First-principles data

O₆PbSrTi₂ (P4/mmm) / GGA-PBE / E_form -2.72 eV/atom
tetragonal rutile vanadium(IV) oxide, (100) in-plane biaxial strain of +1.6%, no out-of-plane cell relaxation / r²SCAN / density of states within about 0.2 eV of the Fermi energy 0.468 states/eV per atom / degree of spin polarisation around EF 100 % / maximum local spin moment 1.126 Bohr magnetons
geikielite (magnesium titanium trioxide) / HSE06 / calculated lowest direct bandgap 5.340 eV [observed: band gap 3.7 eV (298 K)]
HfNbO₆Pb₂ (P4/mmm), uniaxial strain ∥ [001]: +1% / revTPSS (remark: doubtful: it includes the strain energy of another functional's geometry) / strain energy -0.748 meV/atom